{"formula": "tetragonal In2ZnSc", "sg": "P4/mmm", "xc": "mBEEF", "electronic density of states near the Fermi level (within about 0.2 eV) [states/eV per atom]": 0.315, "average Fermi velocity [10⁵ m/s]": 8.264}
{"formula": "tetragonal Al2NiRh", "sg": "P4/mmm", "xc": "optB86b-vdW", "basal-plane ρλ [10⁻¹⁶ Ω m²]": 11.96, "out-of-plane (c-axis) ρλ product [10⁻¹⁶ Ω m²]": 10.41}
{"formula": "orthorhombic PtIrLa", "sg": "Imma", "xc": "DFT-r2SCAN", "electron-phonon resistivity at 300 K [μΩ cm]": 43}
{"formula": "orthorhombic Pt4TaHf", "sg": "Pmmm", "xc": "DFT-r2SCAN", "Debye temperature derived from elastic moduli [K]": 271.4}
{"formula": "monoclinic SnInCu10", "sg": "C2/m", "case": "-1.6% isotropic strain within the (010) plane", "xc": "DFT-HSE06", "calculated bandgap [eV]": 0.0}
{"formula": "tetragonal ordered In0.6Al0.4P", "sg": "I-4m2", "xc": "DFT-r2SCAN", "remark": "without LO-TO splitting", "highest-frequency Γ mode without LO–TO splitting [cm⁻¹]": 431}
{"formula": "monoclinic GaAlIn4N6", "sg": "Pm", "xc": "DFT-PBEsol", "Voigt–Reuss–Hill shear modulus [GPa]": 66.21, "VRH Young's modulus [GPa]": 173.4, "ω_max(Γ) of the simulation cell [cm⁻¹]": 667.0, "ΔH_mix relative to In2GaN3 (Pm) and In2AlN3 (Pm) [meV per atom]": 0.894, "isotropic Poisson ratio (VRH)": 0.309, "empirically estimated Vickers hardness [GPa]": 9.997}
{"formula": "rhombohedral YAlO3", "sg": "R-3", "xc": "DFT-PBEsol", "D_calc [g/cm³]": 4.863, "average nearest-neighbor distance ⟨dNN⟩ [angstrom]": 1.967, "lattice parameter a [angstrom]": 5.205, "unit-cell parameter c [angstrom]": 14.31, "average Al-site bond length (6 nearest neighbors) [angstrom]": 1.951, "experiment": "YAlO3 (perovskite, Pnma): density = 5.35 g/cm³ (from unit-cell volume)"}